Simulation summary

Sr₂SnS₃F₂ (space group Pnma); r2SCAN; highest infrared-active longitudinal optical mode frequency: 427 1/cm
alpha-LiAlO2 (space group R-3m), at 300 K; r2SCAN; cubic anharmonic force as a percentage of the harmonic force at classical thermal displacements: 13; four-phonon percentage of the total scattering rate of heat-carrying phonons: 15; percent of lattice heat conduction due to interband phonon tunneling: 2
Ba₂ZnAs₂ (space group Ibam); r2SCAN+rVV10; average phonon frequency of the Ba atoms: 82 1/cm; average phonon frequency of the Zn atoms: 140 1/cm; average phonon frequency of the As atoms: 128 1/cm
YScO2(O2) (space group Cm); r2SCAN; largest thickness-shear coupling k²: 4.2 %; maximum clamped-film piezoelectric constant e31,f: 0.85 C/m2; highest figure of merit for piezoelectric energy harvesting: 6.0 GPa
RbDy2CuSe4 (space group Cmcm); r2SCAN+rVV10; rms displacement of Rb along the a axis at 298 K: 0.107 angstrom; Rb rms displacement from equilibrium along b, ⟨u_b²⟩^(1/2), at 298 K: 0.109 angstrom; u_rms of Rb along c at 298 K: 0.144 angstrom; rms displacement of Dy along the a axis at 298 K: 0.086 angstrom; Dy rms displacement from equilibrium along b, ⟨u_b²⟩^(1/2), at 298 K: 0.095 angstrom; u_rms of Dy along c at 298 K: 0.093 angstrom
Li₃CeBi₂ (space group P3̄m1), at 300 kelvin; r2SCAN; lattice thermal conductivity (kL): 4.4 W/mK; lattice thermal conductivity without isotope scattering: 4.4 W/mK; lattice contribution to the thermal conductivity with 100 nm grains: 2.9 W/mK; lattice contribution to the thermal diffusivity: 2.8 mm²/s; constant-volume volumetric heat capacity ρc_v: 1.58 MJ/(m³ K); heat-capacity-weighted anharmonic phonon linewidth as a percentage of frequency: 2.1
BaCa₂Bi₂ (space group P3̄m1), p-type carriers; r2SCAN+SOC (remark: The undoped crystal's own electrons and holes change the coefficient by 10 μV/K or more up to 10¹⁸ per cm³ at 900 K, and the second set's often at heavier doping and lower temperature too. Those values hang on the gap, and on giving electrons and holes the same relaxation time. r2SCAN usually makes a gap too narrow. HSE06 gives these bands a gap of 1.18 eV); maximum PF/τ at 300 K: 8.1 ×10¹⁰ W/(m K² s); maximum PF/τ at 600 K: 21 ×10¹⁰ W/(m K² s); maximum PF/τ at 900 K: 29 ×10¹⁰ W/(m K² s)
Rb2PbTh2Te6 (space group C2/m); r2SCAN+rVV10; E above hull: 5 meV/atom; E_coh per atom: 4.23 eV atom⁻¹; crystal density: 5.73 g/cm^3; ΔHf (incl. SOC): -1.252 eV atom⁻¹